reactant complex of the gas-phase reaction Ru(chd)(CO)2 + Si(OH)(NH2)3 → RuH(OSi(NH2)3)(chd)(CO)2, singlet; second reactant: a molecular model of a silanol on nitride; surface modeled: silicon nitride; chd: 1,3-cyclohexadiene by ωB97M-V//ωB97X-D3(BJ) (remark: not checked against measurements) => H_rel (298 K, separated reactants as zero) -109.7 kJ mol⁻¹